Task: estimate the optB88-vdW//rev-vdW-DF2 result for atomic H coadsorbed with 3.0 preadsorbed CH2CHCH2 per nm² on Rh(111) (1.01 nm² surface supercell) (remark: the same calculation in rev-vdW-DF2 missed its lab check on clean surfaces).
Answer: formation energy referenced to gas-phase H2 -0.43 eV and change in adsorbate binding energy from the clean surface (positive = weakened, negative = strengthened) 0.03 eV

Q: What does optB88-vdW//rev-vdW-DF2 give for B2 adsorbed on Si-terminated tetragonal WSi2(112) (remark: the same calculation in rev-vdW-DF2 missed its lab check)?
A: The formation energy relative to BH3(g) and H2(g) is -1.02 eV.

Q: What does optB88-vdW//rev-vdW-DF2 give for Ta(CH3O)(NH3) adsorbed on (10-11)-oriented ε-TaN terminated by nitrogen atoms (remark: the same calculation in rev-vdW-DF2 missed its lab check)?
A: The formation energy relative to Ta(s), CH4(g), H2O(g), NH3(g) and H2(g) is -1.47 eV.

Q: What does r2SCAN+rVV10//rev-vdW-DF2 give for CH3CH(CH3)NCHCNCH(CH3)CH3 adsorbed on the Co/Si-terminated CoSi(100) surface (remark: the same calculation in rev-vdW-DF2 missed its lab check; the slab's lower magnetic state isn't used)?
A: The formation energy relative to CH4(g), NH3(g) and H2(g) is 6.23 eV.